{"compound": "AlN", "space_group": "F-43m", "method": "PBEsol", "polycrystalline shear modulus in the Voigt-Reuss-Hill approximation [GPa]": 119.0, "Hill-averaged Young's modulus [GPa]": 298.4, "elastic tensor component C11 [GPa]": 287.5, "elastic tensor component C12 [GPa]": 158.5, "elastic tensor component C44 [GPa]": 179.3, "highest zone-center phonon frequency of the computed cell [1/cm]": 705.0, "lab value": "AlN (P63mc): shear modulus = 137 GPa (ceramic, 298 K, hot-pressed), Young's modulus = 350 GPa (typical value)"}
{"compound": "Be", "space_group": "P63/mmc, #194", "system": "at 4.5 GPa", "method": "PET-OMAD-S (machine-learned potential)", "polycrystalline shear modulus in the Voigt-Reuss-Hill approximation [GPa]": 144.8, "Hill-averaged Young's modulus [GPa]": 321.7, "elastic tensor component C11 [GPa]": 314.2, "elastic tensor component C12 [GPa]": 55.57, "elastic tensor component C13 [GPa]": 38.39, "elastic tensor component C33 [GPa]": 346.4, "lab value": "Be (hcp, P63/mmc) at ambient pressure: shear modulus = 136 GPa, Young's modulus = 303 GPa, C11 = 292 GPa (298 K), C13 = 14 GPa (single crystal, 298 K); Be (hexagonal, P63/mmc) at ambient pressure: C12 = 27.6 GPa (single crystal, 75 K), C33 = 342.2 GPa (single crystal, 75 K)"}
{"compound": "PbS", "space_group": "Fm-3m, #225", "system": "on the lattice of PbSe", "method": "PBE", "polycrystalline shear modulus in the Voigt-Reuss-Hill approximation [GPa]": 24.23, "Hill-averaged Young's modulus [GPa]": 58.36, "elastic tensor component C11 [GPa]": 74.30, "elastic tensor component C12 [GPa]": 12.24, "elastic tensor component C44 [GPa]": 20.51, "Hill-averaged Poisson ratio": 0.205, "lab value": "unstrained PbS (Fm-3m): Young's modulus = 70.4 GPa (ultrasonic pulse echo), Poisson's ratio = 0.28 (300 K, ultrasonic pulse-echo); unstrained PbS (cubic, Fm-3m): C12 = 29.8 GPa; unstrained PbS (galena, Fm-3m): shear modulus = 32.6 GPa, C44 = 25 GPa (single crystal, 298 K); unstrained PbS (rock salt, Fm-3m): C11 = 126.1 GPa (300 K)"}
{"compound": "AlBN2", "space_group": "R3m", "system": "-1% biaxial strain in the (11-20) plane", "method": "PBEsol", "polycrystalline shear modulus in the Voigt-Reuss-Hill approximation [GPa]": 141.9, "Hill-averaged Young's modulus [GPa]": 361.3, "energy relative to the unstrained structure [meV per atom]": 3.031, "mean in-plane normal stress in the tension-positive convention [GPa]": -5.909, "Hill-averaged Poisson ratio": 0.273}
{"compound": "cubic CdS", "space_group": "F-43m, #216", "method": "PET-OMAD-S (machine-learned potential)", "polycrystalline shear modulus in the Voigt-Reuss-Hill approximation [GPa]": 16.51, "Hill-averaged Young's modulus [GPa]": 45.37, "elastic tensor component C11 [GPa]": 72.12, "elastic tensor component C12 [GPa]": 53.97, "elastic tensor component C44 [GPa]": 24.64, "highest zone-center phonon frequency of the computed cell [1/cm]": 279.1, "lab value": "CdS (P63mc): Young's modulus = 45 GPa; CdS (hexagonal, P63mc): shear modulus = 15 GPa (polycrystal, 293 K)"}
{"compound": "ScInAlN3", "space_group": "P3m1, #156", "method": "r2SCAN", "polycrystalline shear modulus in the Voigt-Reuss-Hill approximation [GPa]": 132.0, "Hill-averaged Young's modulus [GPa]": 329.7, "elastic tensor component C11 [GPa]": 419.4, "elastic tensor component C12 [GPa]": 139.7, "elastic tensor component C13 [GPa]": 97.16}
{"compound": "RbO3Cl", "space_group": "R3m, #160", "system": "on the lattice of RbO3Br", "method": "MACE-MPA-0 (machine-learned potential)", "remark": "doubtful: it relaxed to a cell whose proportions differ from the given one's by over 8%", "polycrystalline shear modulus in the Voigt-Reuss-Hill approximation [GPa]": 6.71, "Hill-averaged Young's modulus [GPa]": 17.60, "elastic tensor component C11 [GPa]": 28.08, "elastic tensor component C12 [GPa]": 8.40, "elastic tensor component C13 [GPa]": 13.49, "elastic tensor component C33 [GPa]": 15.80}
{"compound": "A15 W3Si", "space_group": "Pm-3n", "method": "PET-OMAD-S (machine-learned potential)", "polycrystalline shear modulus in the Voigt-Reuss-Hill approximation [GPa]": 128.7, "Hill-averaged Young's modulus [GPa]": 333.1, "elastic tensor component C11 [GPa]": 517.5, "elastic tensor component C12 [GPa]": 146.7, "elastic tensor component C44 [GPa]": 100.4, "Hill-averaged Poisson ratio": 0.295}
{"compound": "TlGaSe2", "space_group": "I4/mcm, #140", "method": "PBEsol", "polycrystalline shear modulus in the Voigt-Reuss-Hill approximation [GPa]": 16.35, "Hill-averaged Young's modulus [GPa]": 42.10, "elastic tensor component C11 [GPa]": 49.59, "elastic tensor component C12 [GPa]": 20.83, "elastic tensor component C13 [GPa]": 18.23, "elastic tensor component C33 [GPa]": 91.97}
{"compound": "Ca2Pd2Ag", "space_group": "Immm, #71", "method": "PET-OMAD-S (machine-learned potential)", "polycrystalline shear modulus in the Voigt-Reuss-Hill approximation [GPa]": 24.82, "Hill-averaged Young's modulus [GPa]": 66.58, "Hill-averaged Poisson ratio": 0.341, "longitudinal wave speed c_L in a polycrystal [km/s]": 4.045, "shear sound speed (polycrystalline) [km/s]": 1.987, "θ_D from the mean sound velocity [K]": 240.1}
{"compound": "Nb6SnSb", "space_group": "Pm-3, #200", "method": "PBEsol", "polycrystalline shear modulus in the Voigt-Reuss-Hill approximation [GPa]": 68.31, "Hill-averaged Young's modulus [GPa]": 182.3, "highest zone-center phonon frequency of the computed cell [1/cm]": 215.0, "Hill-averaged Poisson ratio": 0.334, "longitudinal wave speed c_L in a polycrystal [km/s]": 5.466, "shear sound speed (polycrystalline) [km/s]": 2.728}
{"compound": "T2-MgAl2C2", "space_group": "P-3m1", "system": "-1% uniaxial strain along [11-20]", "method": "PBEsol", "polycrystalline shear modulus in the Voigt-Reuss-Hill approximation [GPa]": 96.27, "Hill-averaged Young's modulus [GPa]": 235.3, "energy relative to the unstrained structure [meV per atom]": 0.956, "uniaxial stress (tension positive) [GPa]": -2.587, "Hill-averaged Poisson ratio": 0.222}
{"compound": "ordered Cs0.75K0.25F", "space_group": "Pm-3m, #221", "method": "PBE", "polycrystalline shear modulus in the Voigt-Reuss-Hill approximation [GPa]": 10.50, "Hill-averaged Young's modulus [GPa]": 27.24, "highest zone-center phonon frequency of the computed cell [1/cm]": 150.4, "Hill-averaged Poisson ratio": 0.297, "longitudinal wave speed c_L in a polycrystal [km/s]": 3.016, "shear sound speed (polycrystalline) [km/s]": 1.622}
{"compound": "NiCuAl", "space_group": "I4mm, #107", "method": "PET-OMat-S (machine-learned potential)", "polycrystalline shear modulus in the Voigt-Reuss-Hill approximation [GPa]": 39.76, "Hill-averaged Young's modulus [GPa]": 109.5, "elastic tensor component C11 [GPa]": 159.6, "elastic tensor component C12 [GPa]": 154.5, "elastic tensor component C13 [GPa]": 132.3, "elastic tensor component C33 [GPa]": 182.6}
{"compound": "AlBP2", "space_group": "P3m1, #156", "method": "PBEsol", "polycrystalline shear modulus in the Voigt-Reuss-Hill approximation [GPa]": 71.51, "Hill-averaged Young's modulus [GPa]": 175.8, "elastic tensor component C11 [GPa]": 200.1, "elastic tensor component C12 [GPa]": 48.88, "elastic tensor component C13 [GPa]": 46.80}
{"compound": "KH", "space_group": "Fm-3m, #225", "method": "PET-OMAD-S (machine-learned potential)", "polycrystalline shear modulus in the Voigt-Reuss-Hill approximation [GPa]": 10.78, "Hill-averaged Young's modulus [GPa]": 25.75, "elastic tensor component C11 [GPa]": 30.97, "elastic tensor component C12 [GPa]": 5.63, "elastic tensor component C44 [GPa]": 9.67, "highest zone-center phonon frequency of the computed cell [1/cm]": 756.3}
{"compound": "Ti4Fe3Re", "space_group": "Im-3m, #229", "method": "PET-OMAD-S (machine-learned potential)", "polycrystalline shear modulus in the Voigt-Reuss-Hill approximation [GPa]": 86.00, "Hill-averaged Young's modulus [GPa]": 224.7, "highest zone-center phonon frequency of the computed cell [1/cm]": 321.8, "alloy formation enthalpy from the Pm-3m parent compounds TiRe and TiFe [meV per atom]": 31.42, "Hill-averaged Poisson ratio": 0.306, "longitudinal wave speed c_L in a polycrystal [km/s]": 5.963}
{"compound": "TiTaAg2", "space_group": "P-6m2, #187", "method": "PBEsol", "polycrystalline shear modulus in the Voigt-Reuss-Hill approximation [GPa]": 45.45, "Hill-averaged Young's modulus [GPa]": 123.5, "elastic tensor component C11 [GPa]": 220.8, "elastic tensor component C12 [GPa]": 156.1, "elastic tensor component C13 [GPa]": 75.71, "elastic tensor component C33 [GPa]": 252.3}
{"compound": "ordered Si0.5Sn0.5", "space_group": "P-6m2, #187", "system": "+0.75% biaxial strain in the (0001) plane", "method": "PBEsol", "polycrystalline shear modulus in the Voigt-Reuss-Hill approximation [GPa]": 35.32, "Hill-averaged Young's modulus [GPa]": 88.15, "elastic tensor component C11 [GPa]": 109.9, "elastic tensor component C12 [GPa]": 35.78, "elastic tensor component C13 [GPa]": 25.20, "elastic tensor component C33 [GPa]": 132.4}
{"compound": "BeZnSeTe", "space_group": "R3m, #160", "method": "PBEsol", "polycrystalline shear modulus in the Voigt-Reuss-Hill approximation [GPa]": 34.43, "Hill-averaged Young's modulus [GPa]": 87.40, "elastic tensor component C11 [GPa]": 114.6, "elastic tensor component C12 [GPa]": 39.22, "elastic tensor component C13 [GPa]": 33.42}
{"compound": "SrHgO2", "space_group": "R-3m", "method": "PBEsol", "polycrystalline shear modulus in the Voigt-Reuss-Hill approximation [GPa]": 14.34, "Hill-averaged Young's modulus [GPa]": 39.95, "elastic tensor component C11 [GPa]": 77.10, "elastic tensor component C12 [GPa]": 34.18, "elastic tensor component C13 [GPa]": 50.84}
{"compound": "Al2BP3", "space_group": "Imm2, #44", "method": "PET-OMAD-S (machine-learned potential)", "polycrystalline shear modulus in the Voigt-Reuss-Hill approximation [GPa]": 56.83, "Hill-averaged Young's modulus [GPa]": 143.4, "highest zone-center phonon frequency of the computed cell [1/cm]": 674.0, "alloy formation enthalpy from the F-43m parent compounds BP and AlP [meV per atom]": 151.5, "Hill-averaged Poisson ratio": 0.261, "empirically estimated Vickers hardness [GPa]": 8.582}
{"compound": "Li3AgBr4", "space_group": "Pm-3m", "method": "PET-OMAD-S (machine-learned potential)", "polycrystalline shear modulus in the Voigt-Reuss-Hill approximation [GPa]": 14.73, "Hill-averaged Young's modulus [GPa]": 38.83, "highest zone-center phonon frequency of the computed cell [1/cm]": 156.0, "alloy formation enthalpy from the Fm-3m parent compounds AgBr and LiBr [meV per atom]": 10.35, "Hill-averaged Poisson ratio": 0.318, "longitudinal wave speed c_L in a polycrystal [km/s]": 3.543}
{"compound": "rocksalt KBr", "method": "PBEsol", "polycrystalline shear modulus in the Voigt-Reuss-Hill approximation [GPa]": 8.15, "Hill-averaged Young's modulus [GPa]": 20.81, "elastic tensor component C11 [GPa]": 36.92, "elastic tensor component C12 [GPa]": 4.79, "elastic tensor component C44 [GPa]": 4.99, "highest zone-center phonon frequency of the computed cell [1/cm]": 122.0, "lab value": "shear modulus = 7.2 GPa (rocksalt), Young's modulus = 26.9 GPa (cubic, single crystal), C11 = 35 GPa (NaCl type, single crystal), C12 = 5.8 GPa (adiabatic), C44 = 5.08 GPa (rock salt, single crystal)"}
{"compound": "zincblende AlP", "space_group": "F-43m, #216", "system": "at 4.5 GPa", "method": "PBEsol", "polycrystalline shear modulus in the Voigt-Reuss-Hill approximation [GPa]": 45.40, "Hill-averaged Young's modulus [GPa]": 119.0, "elastic tensor component C11 [GPa]": 143.9, "elastic tensor component C12 [GPa]": 84.98, "elastic tensor component C44 [GPa]": 60.68}
{"compound": "PtCuAl2", "space_group": "P3m1, #156", "method": "PET-MAD-S 1.6 (machine-learned potential)", "polycrystalline shear modulus in the Voigt-Reuss-Hill approximation [GPa]": 49.06, "Hill-averaged Young's modulus [GPa]": 130.0, "elastic tensor component C11 [GPa]": 166.2, "elastic tensor component C12 [GPa]": 85.48, "elastic tensor component C13 [GPa]": 93.24, "elastic tensor component C33 [GPa]": 264.9}
{"compound": "NaCl-type CsBr", "method": "PET-OMAD-S (machine-learned potential)", "polycrystalline shear modulus in the Voigt-Reuss-Hill approximation [GPa]": 5.51, "Hill-averaged Young's modulus [GPa]": 14.36, "elastic tensor component C11 [GPa]": 28.61, "elastic tensor component C12 [GPa]": 3.80, "elastic tensor component C44 [GPa]": 2.98, "Hill-averaged Poisson ratio": 0.302, "lab value": "CsBr (Pm-3m): shear modulus = 8.9 GPa (polycrystal, 293 K, Hill average computed from single-crystal elastic constants), Young's modulus = 23.4 GPa (polycrystal, 220 K, Hill average computed from single-crystal elastic constants), Poisson's ratio = 0.263 (298 K, adiabatic, Hill average of single-crystal elastic constants, ultrasonic)"}